First-principles data

Compound	Functional	Shortest C–Ir bond length between adsorbate and surface [Å]	Shortest N–Ir bond length between adsorbate and surface [Å]	Shortest O–Ir bond length between adsorbate and surface [Å]	Largest C-N bond length inside the adsorbate [Å]	C-C bond length of the adsorbed species [Å]	d_C–O of the adsorbed species [Å]
CNC(CH3)NCHO adsorbed on Ir(111)	rev-vdW-DF2	1.98	2.10	2.10	1.41	1.50	1.26